First-principles data

Within optB88-vdW//r²SCAN+rVV10, the reaction [C5H9O2]* + Ru(EtCp)2 → EtCp* + [C5H9O2]Ru(EtCp) (Ru(EtCp)2 = bis(ethylcyclopentadienyl)ruthenium) at a full inhibitor layer of pivalic acid (bound by tBuCOOH + OH* → C5H9O2* + H2O; 0.7 per nm²) on methylated a-SiO2 representing SiOCH, with surface densities of 2.8 nm⁻² for Si-CH3 and 1.4 nm⁻² for OH (cell footprint 1.45 nm²) (remark: not checked against measurements; a higher saddle may lie on the way; from a constrained structure, not a true saddle; one patch of a glass that a learned potential made; the slab may have a lower form) is found to have a transition-state energy relative to the separated reactants of 3.19 eV and an activation energy from the adsorbed state of 4.18 eV.
The reaction Ta(NMe2)5 → C10H29N5Ta* + H* (by C-H scission; Ta(NMe2)5 = pentakis(dimethylamido)tantalum) at a full inhibitor layer of bis(dimethylamino)dimethylsilane (bound by SiMe2(NMe2)2 → SiC6H17N2* + ½ H2; 1.9 per nm²) on bare ruthenium(0001) (cell footprint 1.57 nm²) was studied in rev-vdW-DF2//r²SCAN+rVV10 (remark: not checked against measurements; an unconfirmed saddle; the inhibitors move aside, over an unknown barrier), where its transition-state energy relative to the separated reactants equals 1.26 eV, its activation energy from the adsorbed state equals 1.87 eV and its transition-state destabilization by the inhibitor (positive if raised), inhibited minus uninhibited surface at their respective best sites equals 2.72 eV.
Within r²SCAN+rVV10, the reaction HBpin → B(pin)* + H* (HBpin = pinacolborane) on amorphous Al2O3 film surface with an areal OH density of 7.2/nm² (cell footprint 1.11 nm²) (remark: this method missed its lab check on barriers; one patch of a glass that a learned potential made; the slab has a lower form) is found to have a transition-state energy relative to the separated reactants of -0.43 eV.
The reaction ZrCp(NMe2)3 → C11H22N3Zr* + H* (by C-H scission; ZrCp(NMe2)3 = (cyclopentadienyl)tris(dimethylamido)zirconium) on bare W(110) (1.13 nm² cell) was studied in rev-vdW-DF2//r²SCAN+rVV10 (remark: r2SCAN+rVV10 missed its lab check on barriers; crowded by its periodic images), where its transition-state energy relative to the separated reactants equals -2.96 eV.
The reaction Hf(MeCp)2Me(OMe) → Hf(MeCp)2(OMe)* + Me* (Hf(MeCp)2Me(OMe) = methoxo(methyl)bis(methylcyclopentadienyl)hafnium) at a full inhibitor layer of butanethiol (bound by BuSH → C4H9S* + ½ H2; 6.1 per nm²), less one molecule per cell, on bare copper(111) (cell footprint 1.48 nm²) was studied in r²SCAN+rVV10 (remark: not checked against measurements; a lower path may exist; a surface atom is drawn up, over an unknown barrier; an unconfirmed saddle), where its transition-state energy relative to the separated reactants equals 2.61 eV, its activation energy from the adsorbed state equals 3.27 eV and its transition-state destabilization by the inhibitor (positive if raised), inhibited minus uninhibited surface at their respective best sites equals 3.24 eV.
Within HSE06-D3(BJ)//r²SCAN+rVV10, the reaction N-H* + Ru(EtCp)2 → N-Ru(EtCp)* + EtCpH (Ru(EtCp)2 = bis(ethylcyclopentadienyl)ruthenium) at a full inhibitor layer of CF3COOH (bound by CF3COOH + NH2* → C2O2F3* + NH3; 3.4 per nm²), less one molecule per cell, on a-Si3N4 with 4.3 NH2/nm² and 4.3 NH/nm² (cell footprint 1.16 nm²) (remark: not checked against measurements; its edge-sharing tetrahedra may be unusually reactive; one patch of a glass that a learned potential made; the slab has a lower form) is found to have a transition-state energy relative to the separated reactants of 2.49 eV, an activation energy from the adsorbed state of 3.30 eV, a transition-state destabilization by the inhibitor (positive if raised), inhibited minus uninhibited surface at their respective best sites of 0.81 eV, a reaction energy from the separated reactants to the adsorbed products of 1.77 eV and an overall energy change of reaction from isolated reactants to isolated products of 2.61 eV.
The reaction [CH3O3S]* + Hf(NMe2)4 → NMe2* + [CH3O3S]Hf(NMe2)3* (Hf(NMe2)4 = tetrakis(dimethylamido)hafnium) at a full inhibitor layer of methanesulfonic acid (bound by MeSO3H + OH* → CH3SO3* + H2O; 4.2 per nm²), less one molecule per cell, on amorphous HfO2 film surface with an areal OH density of 6.7/nm² (cell footprint 1.19 nm²) was studied in ωB97M-V//r²SCAN+rVV10 (remark: not checked against measurements; from a constrained structure, not a true saddle; one patch of a glass that a learned potential made; the reference layer relaxed to a lower form), where its transition-state energy relative to the separated reactants equals -0.49 eV and its activation energy from the adsorbed state equals 0.52 eV.